Task: estimate the DFT-HSE06 result for hexagonal Co1 Nb1 (10-10) [P63/mmc, no. 194] (4.3 Å thick film) (remark: doubtful).
Answer: work function 4.02 eV